Calculated properties

Formula  Symmetry  Method  Result
LiGdO₂  #62  r2SCAN shifted to the HSE06 gap  direct absorption onset at α = 1 μm⁻¹ 5.99 eV; calculated blueshift of the absorption onset from the bandgap 0.03 eV; direct absorption onset at α = 10 μm⁻¹ 6.27 eV; direct contribution to the absorption coefficient at 589 nm 0.00 per μm; ideal PCE at 0.5 μm absorber thickness (direct transitions only) 0.0 %
Sr₂Pd₃O₈  #12  DFT-r2SCAN  cell volume per atom 14 Å³ per atom
Y₅Cu₄In  #123  DFT-r2SCAN  cell volume per atom 22 Å³ per atom
Mg₁₄AlCrO₁₆  #47  r2SCAN+U  effective electron mass in the a direction 0.53 m_e; electron effective mass m_e* along the b direction 0.77 m_e; m_e* along c 0.78 m_e